r2SCAN with spin–orbit coupling predicts that B2 IrAl (space group Pm-3m) (remark: The undoped crystal's own electrons and holes change the coefficient by 10 μV/K or more up to 10²¹ per cm³ at 300 K, up to 10²¹ at 600 K and up to 10²¹ at 900 K, and the second set's often at heavier doping and lower temperature too. Those values, of which some even have their sign reversed, hang on the overlap, and on giving electrons and holes the same relaxation time. HSE06 gives these bands no gap) has an intrinsic S at T = 300 K (DOS scattering model) of 11 μV/K, an intrinsic S at T = 600 K (DOS scattering model) of 25 μV/K and an intrinsic S at T = 900 K (DOS scattering model) of 45 μV/K.
r2SCAN+U+rVV10 predicts that orthorhombic Cs2KCoCl6 (space group #71) (remark: without LO-TO splitting) has a highest Γ-point phonon frequency of 299 cm^-1.